B3LYP-D4/C-PCM predicts that the second transition state in the aqueous cleavage of the Ge-O bond of Ge(OH)3-OGe(OH)3 (a cluster model of GeO2) by acid hydrolysis with H3O⁺ (1 further explicit water, etchant at 1 mol/L, associative path; at this point: H transfer) has a length of the Ge–O bond to the leaving group of 1.894 Å and a magnitude of the unstable-mode frequency of 331 cm^-1.
B3LYP-D4/C-PCM gives the first transition state in the aqueous cleavage of the Ge-O bond of Ge(OGeH3)2(OH)-OGeH3 (a cluster model of GeO2) by HCl (3 further explicit waters, etchant at 1 mol/L, its parts already together, associative path; at this point: Ge-Cl forms and H transfer) a length of the Ge–O bond to the leaving group of 1.785 Å, a magnitude of the unstable-mode frequency of 371 cm^-1, an internuclear distance of the nascent Ge–Cl bond of 2.527 Å and an angle between the incoming and leaving groups at the reaction center of 89 °.
B3LYP-D4/C-PCM predicts that the first transition state in the aqueous cleavage of the Ge-O bond of Ge(OH)F2-OSiH3 (a cluster model of SiGe's oxide) by acid hydrolysis with H3O⁺ (3 further explicit waters, etchant at 1 mol/L, associative path; at this point: Ge-O forms) has a length of the Ge–O bond to the leaving group of 1.755 Å, a magnitude of the unstable-mode frequency of 79 cm^-1, an internuclear distance of the nascent Ge–O bond of 2.795 Å and an angle between the incoming and leaving groups at the reaction center of 80 °.
B3LYP-D4/C-PCM gives TS1 for Ge-O cleavage of GeH(SiH<sub>3</sub>)<sub>2</sub>-OH (SiGe cluster model) by HF + H<sub>3</sub>O⁺ in aqueous solution (3 further explicit waters, etchant at 1 mol/L, its parts already together, associative path; at this point: Ge-F forms and H transfer) a length of the Ge–O bond to the leaving group of 2.044 Å, a magnitude of the unstable-mode frequency of 105 cm^-1, an internuclear distance of the nascent Ge–F bond of 2.293 Å and an angle between the incoming and leaving groups at the reaction center of 177 °.
B3LYP-D4/C-PCM predicts that the third intermediate in the aqueous cleavage of the Ge-O bond of Ge(OH)3-OH by water (3 further explicit waters, in pure water, associative path; at this point: adduct) has a length of the Ge–O bond to the leaving group of 2.193 Å.
B3LYP-D4/C-PCM gives the fourth intermediate in the aqueous cleavage of the Ge-O bond of Ge(OH)F2-OSiH3 (a cluster model of SiGe's oxide) by F⁻ (3 further explicit waters, etchant at 1 mol/L, associative path; at this point: adduct) a length of the Ge–O bond to the leaving group of 2.083 Å.
ωB97X-D3(BJ) gives gaseous Ge(OH)(iPr-amd)⁻ (doublet, rearranged, anion of: (N,N'-diisopropylacetamidinato)(hydroxo)germanium) (remark: the ion is at best metastable) a Ge-O internuclear distance of 1.883 Å and a minimum Ge-N distance of 2.019 Å.
B3LYP-D4/C-PCM gives the second TS of F⁻-induced Ge–O bond scission in aqueous Ge(OH)<sub>3</sub>-OGe(OH)<sub>3</sub> (a molecular model of GeO<sub>2</sub>) (1 further explicit water, etchant at 1 mol/L, associative path; at this point: Ge-O breaks) a length of the Ge–O bond to the leaving group of 2.745 Å and a magnitude of the unstable-mode frequency of 97 cm^-1.
B3LYP-D4/C-PCM gives the second intermediate in the aqueous cleavage of the Ge-O bond of Ge(OH)3-OSiH3 (a cluster model of SiGe's oxide) by acid hydrolysis with H3O⁺ (6 further explicit waters, etchant at 1 mol/L, associative path; at this point: adduct) a length of the Ge–O bond to the leaving group of 2.004 Å.